We ran rev-vdW-DF2 on the elementary step SiH2I2(ads) → SiH2I(ads) + I(ads) on PF3-precovered (2.9 nm⁻²) δ-Ni2Si(100) with Ni termination, indexed in the b < a < c setting (in-plane cell area 1.05 nm²) (remark: the layer rearranges into a higher form than its reference, and a lower one may exist) and found that its length of the breaking Si-I bond in the transition state is 3.65 Å, its modulus of the imaginary harmonic frequency of the transition structure on a rigid slab is 37 cm⁻¹, its total net Bader charge of the adsorbed species in the TS geometry is -0.01 e and its ZPE(TS) − ZPE(reactant state) is 0.00 eV.